Calculated properties

Compound & Space group & Functional & Density of states N(E) averaged over approximately E$_{F}$ ± 0.4 eV [states/eV per atom] \\
\hline
La$_{4}$Ni$_{3}$Sb$_{8}$ & Fmm2 & TASK & 0.508 \\